Computed values

SrCaTiRuO6 (No. 47) | SevenNet-l3i5 (machine-learned potential) (remark: doubtful: the cell and its end members may not have kept one structure) | energy of mixing ΔE_mix (reference states: Sr2TiRuO6 and Ca2TiRuO6, both in space group P4/mmm) 0.202 meV atom⁻¹